First-principles data

ScCoSb (F-43m)
functional: r²SCAN
magnitude of the Co spin magnetic moment with spin-orbit coupling: 0.95 μ_B